Calculated properties

[PBE] HfZr₃N₄ (P4/mmm), (001) biaxial strain, ε = -1.2%: perpendicular strain ε⊥ along the (001) normal = 0.562 %
[r2SCAN] Pb₂ZrNbO₆ (P4/mmm), (001) biaxial strain, ε = -1%: perpendicular strain ε⊥ along the (001) normal = 0.680 %
[PBE+D3(BJ)] LiCuBr2 (P-4m2), +0.75% biaxial strain in the (001) plane: perpendicular strain ε⊥ along the (001) normal = -1.341 %
[PBEsol] ZnGeSn₂N₄ (I-4), (001) biaxial strain, ε = -2.4%: perpendicular strain ε⊥ along the (001) normal = 3.370 %
[PBE] Ca3Cu2O4Cl2 (I4/mmm), +1% biaxial strain in the (001) plane: perpendicular strain ε⊥ along the (001) normal = -1.581 %
[PBEsol] TaTe₄ (P4/mcc), (001) biaxial strain, ε = -2.4%: perpendicular strain ε⊥ along the (001) normal = 0.584 %
[PBEsol] SrCaCu₂O₄ (P4/mmm), (001) biaxial strain, ε = +0.5% (remark: doubtful): perpendicular strain ε⊥ along the (001) normal = -0.312 %
[PBE] Sr2RuNbO6 (P4/mmm), -3% biaxial strain in the (001) plane: perpendicular strain ε⊥ along the (001) normal = 1.537 %
[PBEsol] ScGaAlN₃ (I4mm), (001) biaxial strain, ε = -1%: perpendicular strain ε⊥ along the (001) normal = 0.905 %
[PBEsol] WMoO₆ (P4/nmm), (001) biaxial strain, ε = +1.5%: perpendicular strain ε⊥ along the (001) normal = -1.220 %
[PBEsol] CsAg₂In₂As₃ (P-4m2), (001) biaxial strain, ε = -0.75%: perpendicular strain ε⊥ along the (001) normal = 0.691 %
[r2SCAN] cristobalite-like BPO₄, (001) biaxial strain, ε = +2.25%: perpendicular strain ε⊥ along the (001) normal = -1.239 %
[PBEsol] sellaite (MgF₂), (001) biaxial strain, ε = -1%: perpendicular strain ε⊥ along the (001) normal = 0.663 %
[r2SCAN] Cu2ZnGeTe4 (I-42m), -0.5% biaxial strain in the (001) plane: perpendicular strain ε⊥ along the (001) normal = 0.561 %
[PBEsol] Pt₃Ni₃GeSi₂ (I-4m2), (001) biaxial strain, ε = +1.5%: perpendicular strain ε⊥ along the (001) normal = -2.045 %
[PBE] Hf₃NbO₈ (P-4m2), (001) biaxial strain, ε = +1%: perpendicular strain ε⊥ along the (001) normal = -0.457 %